the entrance-channel complex of the gas-phase TaH(CH3O)4 + AlH3 → TaH2(CH3O)3 + AlH2(CH3O) exchange reaction (singlet) was studied in ωB97X-D3(BJ), where its Ta-O distance (bond that the reaction breaks) equals 1.89 Å, its Ta-O Mayer bond order (bond that the reaction breaks) equals 1.11, its Al-H distance (bond that the reaction breaks) equals 1.68 Å, its Al-H Mayer bond order (bond that the reaction breaks) equals 0.56, its Ta-H distance (bond that the reaction forms) equals 2.02 Å and its Ta-H Mayer bond order (bond that the reaction forms) equals 0.37.